Relaxed structures from a DFT study of an adlayer of Al(CH3) on Al/Ir-terminated IrAl(110)

They can include metastable forms and reference structures, such as a clean host or a free molecule. Learned potentials proposed many of the starting structures, and made any amorphous part.

A slab (Al41C9H27Ir32), relaxed in rev-vdW-DF2 with the first 32 atoms held:
109
Lattice="10.4141 0 0 -3.4714 9.8185 0 0 0 25" pbc="T T F"
Ir 0.868 1.227 6
Al 3.471 1.227 6
Ir 6.075 1.227 6
Al 8.678 1.227 6
Al 0 3.682 6
Ir 2.603 3.682 6
Al 5.207 3.682 6
Ir 7.81 3.682 6
Ir -0.868 6.136 6
Al 1.736 6.136 6
Ir 4.339 6.136 6
Al 6.943 6.136 6
Al -1.736 8.591 6
Ir 0.868 8.591 6
Al 3.471 8.591 6
Ir 6.075 8.591 6
Al 0 0 8.126
Ir 2.603 0 8.126
Al 5.207 0 8.126
Ir 7.81 0 8.126
Ir -0.868 2.455 8.126
Al 1.736 2.455 8.126
Ir 4.339 2.455 8.126
Al 6.943 2.455 8.126
Al -1.736 4.909 8.126
Ir 0.868 4.909 8.126
Al 3.471 4.909 8.126
Ir 6.075 4.909 8.126
Ir -2.603 7.364 8.126
Al 0 7.364 8.126
Ir 2.603 7.364 8.126
Al 5.207 7.364 8.126
Al 3.461 1.23 10.239
Al 8.66 1.242 10.219
Al -0.019 3.698 10.224
Ir 2.592 3.68 10.246
Ir 7.815 3.691 10.238
Al 1.717 6.152 10.242
Al -1.75 8.595 10.249
Al 3.448 8.6 10.238
Ir 0.853 1.236 10.265
Ir 6.058 1.243 10.257
Al 5.218 3.729 10.29
Ir -0.9 6.146 10.281
Al 6.901 6.119 10.303
Ir 4.321 6.154 10.298
Ir 0.85 8.606 10.274
Ir 6.075 8.601 10.254
Al 10.384 0.036 12.345
Al 1.678 2.488 12.34
Al 6.896 2.543 12.312
Al 3.326 4.836 12.343
Al 5.172 -0.001 12.407
Ir 7.758 0.055 12.42
Ir 4.319 2.414 12.45
Ir 9.485 2.505 12.444
Ir 0.797 4.926 12.447
Al 8.506 4.945 12.38
Al -0.027 7.4 12.365
Al 5.223 7.539 12.368
Ir 2.55 0.041 12.499
Ir -2.586 7.395 12.532
Ir 2.558 7.365 12.488
Ir 5.749 5.119 12.8
Al 8.68 1.228 14.366
Al 3.275 1.398 14.405
Al -0.144 3.767 14.388
Al 5.47 3.374 14.452
Al 1.566 6.168 14.464
Al 4.207 6.267 14.499
Al -1.769 8.681 14.488
Al 3.525 8.711 14.498
Al 6.841 6.415 14.614
H 0.342 8.076 15.534
H -0.667 6.595 15.603
C 0.346 6.997 15.757
C 3.045 5.451 16.039
H 1.65 9.694 16.041
H 2.233 4.705 16.106
C 2.616 9.189 16.209
C 8.995 0.899 16.287
C 2.948 1.869 16.297
C 5.972 2.952 16.315
H 3.933 4.867 16.342
C -0.272 3.86 16.364
H 5.924 1.874 16.504
H 3.15 2.927 16.487
H 7.003 3.292 16.495
C -1.918 8.883 16.454
H 5.446 9.643 16.513
H -0.416 1.236 16.571
H 1.903 1.668 16.566
C 6.924 6.125 16.583
H 9.124 3.607 16.695
H 6.696 0.019 16.848
H 0.405 3.139 16.843
H -0.033 4.85 16.768
H 2.883 6.195 16.831
H 0.563 6.919 16.834
H 2.398 8.283 16.791
H -2.802 9.439 16.786
H -1.03 9.386 16.85
H 8.279 1.432 16.929
H 6.192 5.362 16.873
H -1.946 7.899 16.926
H 3.579 1.295 16.99
H 7.905 5.8 16.967
H 5.34 3.436 17.074
H 6.642 7.051 17.102
